First-principles data

Compound  Space group  System  Functional  Result
MgZn$_5$Se$_6$  P3m1  biaxial ε$_∥$ = +1.6%, (10$\bar{1}$0) plane  HSE06@PBE  computed minimum direct band gap 2.433 eV
InGaAs2  P3m1  +1.5% biaxial strain in the (11-20) plane  GGA-PBE  strain perpendicular to the (11$\bar{2}$0) plane -0.925 %
Pb$_5$SnS$_3$Se$_3$  Cm  -  GGA-PBEsol  smallest first-neighbour distance of lead 2.927 angstrom; maximum distance from Pb to its first-shell neighbors 3.048 angstrom
HfZrTi2O8  Cmm2  -  GGA-PBEsol  formation energy from the elements -3.3 eV/atom